Simulation summary

At the LDA level, intermetallic TaAu2 [I4/mmm] shows a ΔE_f of -0.03 eV atom⁻¹.

According to GGA-PBEsol, the tantalum ruthenium silicide TaRu5Si4 [P4/mmm] ((110) plane strained biaxially by +0.75%) has a softest optical mode frequency at q = 0 (negative if unstable) of 36.65 cm^-1.

At the r²SCAN level, CuInO2 (copper indium oxide) [C2/m] shows a bulk modulus B of 140 GPa.

According to HSE06, intermetallic TiW [Fd-3m] (in the unit cell of VW) (remark: without LO-TO splitting) has a highest phonon wavenumber at q = 0 (without LO–TO splitting) of 286 cm^-1.

At the GGA-PBEsol level, K5NCl2 [R-3m] shows a second-order elastic constant C33 of 17.14 GPa, a second-order elastic constant C44 of 10.62 GPa, a Poisson's ratio (Voigt–Reuss–Hill average) of 0.289, an isotropic aggregate V_P of 3.574 km s⁻¹, a S-wave velocity of the polycrystalline material of 1.946 km s⁻¹ and a Debye temperature (elastic) of 207.9 K.

According to AM05, intermetallic PtAgZn2 [Fm-3m] has a volume of 14.4 Å3/atom.

At the r²SCAN level, Cu3SbS4 [P-43m] (uniaxial [111] strain of +2.4%) shows a softest optical mode frequency at q = 0 (negative if unstable) of 75.39 cm^-1.

According to LDA, the potassium indium iodide KIn4I5 [I4/m] has an electron effective mass of 0.30 mₑ.

According to HSE06, the lanthanum silver silicide LaAg3Si [I4mm] has a calculated band gap of 0.00 eV.

At the r²SCAN level, the lithium sodium tantalum sulfide Li2NaTaS4 [P-42m] ((001) plane strained biaxially by +4.5%) shows a static ε_r of 3.7.

At the GGA-PBEsol level, CsAcSeTe [R3m] shows a softest optical mode frequency at q = 0 (negative if unstable) of 48.18 cm^-1.

According to GGA-PBEsol, In5N2As2Sb [R3m] has a second-order elastic constant C44 of 19.42 GPa, a Poisson's ratio (Voigt–Reuss–Hill average) of 0.327, an isotropic aggregate V_P of 3.981 km s⁻¹, a S-wave velocity of the polycrystalline material of 2.019 km s⁻¹ and a Debye temperature (elastic) of 235.0 K.

At the MACE-MPA-0 (machine-learned potential) level, the gadolinium cobalt germanide GdCo2Ge2 [I4/mmm] (remark: not the ground state; without LO-TO splitting) shows a highest phonon wavenumber at q = 0 (without LO–TO splitting) of 274 cm^-1.

According to rVV10, SnGe3Te4 [P3m1] has a softest optical mode frequency at q = 0 (negative if unstable) of 37.94 cm^-1.

At the SevenNet-l3i5 (machine-learned potential) level, RbLiZnTe2 [P3m1] shows a Hill shear modulus of 10.33 GPa, a VRH-averaged elastic modulus E of 26.91 GPa, a second-order elastic constant C11 of 38.62 GPa, a second-order elastic constant C12 of 18.31 GPa, a second-order elastic constant C13 of 12.68 GPa and a second-order elastic constant C33 of 39.94 GPa.

At the r²SCAN level, the mercury silver aluminum telluride Hg2AgAlTe4 [I-42m] shows a m_h* (harmonic average over directions) of 0.133 mₑ, a Hill shear modulus of 15.56 GPa, a VRH-averaged elastic modulus E of 41.67 GPa, a second-order elastic constant C11 of 56.80 GPa and a second-order elastic constant C12 of 36.39 GPa.